Calculated properties

PET-OMAD-S (machine-learned potential) run on TaNbN2 in P-3m1, (10-10) surface, 10.0 Å film finished: γ_surf = 1.97 J/m2
r²SCAN run on cubic GaP, (110) slab, 9.7 Å film (remark: doubtful: it includes the strain energy of another functional's geometry) finished: γ_surf = 0.92 J/m2 [lab value: surface energy 1.9 J/m² (zinc-blende, (110) face)]